amorphous Ti48Al12O40 (a-Ti48Al12O40), melt-and-quench method
functional: GGA-PBEsol
remark: a learned potential made the glass
Al-to-closest-Al separation (typ.): 2.62 Å
typical d(Al–nearest O): 3.03 Å
typical d(Al–nearest Ti): 2.68 Å
O-to-closest-O separation (typ.): 2.53 Å
typical d(O–nearest Ti): 1.96 Å
Ti-to-closest-Ti separation (typ.): 2.77 Å